| Formula | Symmetry | System | Functional | Remark | ΔE<sub>b</sub> for electron capture, q = 0 (classical, from potential energy curves along the configuration coordinate) [eV] | Marcus electron-capture barrier, q = 0 [eV] |
|---|---|---|---|---|---|---|
| monoclinic HfO2 | P21/c | Re on Hf's site, net spin 3 μB at charge 0 and 2 μB at charge -1 | HISS | such barriers missed their lab check, and real ones can be far lower | 0.05 | 0.04 |